DFT results

compound; system; theory; remark; E_f [eV]
Si₂Se; neutral antisite Si on the Se sublattice in a sheet, 24-atom supercell, Se-rich conditions; SCAN; doubtful: it includes the strain energy of another functional's geometry; 2.6